DFT results

With r²SCAN, we obtain for triclinic AgTiF6 (No. 2) a magnetization M of 0.1 μ_B/atom.
Calculations on Ca2Mn2Ge2C (C2/m) with HSE06 yield a magnetization M of 1.1 μ_B/atom.